Computed values

We ran r2SCAN on TiV2Pt [Ama2, No. 40] and found that its mean Bader charge (Ti) is 1.19 e, its mean Bader charge (V) is 0.64 e and its mean Bader charge (Pt) is -2.46 e.

We ran r2SCAN on YSc2P3 [Immm, No. 71] and found that its mean Bader charge (Y) is 1.82 e, its mean Bader charge (Sc) is 1.73 e and its mean Bader charge (P) is -1.76 e.

We ran r2SCAN on CaHfRh [P4/nmm] and found that its mean Bader charge (Ca) is 1.31 e, its mean Bader charge (Hf) is 1.25 e and its mean Bader charge (Rh) is -2.57 e.

When BaRhIrAs2 [I-4m2, No. 119] is calculated with r2SCAN, the mean Bader charge (Ba) is 1.29 e, the mean Bader charge (Rh) is -0.20 e, the mean Bader charge (Ir) is -0.50 e and the mean Bader charge (As) is -0.29 e.

We ran r2SCAN on SrPt3ZnB [P6/mmm, No. 191] and found that its mean Bader charge (Sr) is 1.43 e, its mean Bader charge (Pt) is -0.70 e, its mean Bader charge (Zn) is 0.37 e and its mean Bader charge (B) is 0.30 e.

We ran r2SCAN on K2PbP2O7 [P-1, No. 2] and found that its mean Bader charge (K) is 0.88 e, its mean Bader charge (Pb) is 1.51 e, its mean Bader charge (P) is 3.84 e and its mean Bader charge (O) is -1.56 e.

When FeAl2O4 [I4_1/amd, No. 141] is calculated with r2SCAN+U, the mean Bader charge (Fe) is 1.43 e, the mean Bader charge (Al) is 2.58 e and the mean Bader charge (O) is -1.65 e.

When KAlP4O12 [C2/m, No. 12] is calculated with r2SCAN, the mean Bader charge (K) is 0.91 e, the mean Bader charge (Al) is 2.63 e, the mean Bader charge (P) is 3.89 e and the mean Bader charge (O) is -1.59 e.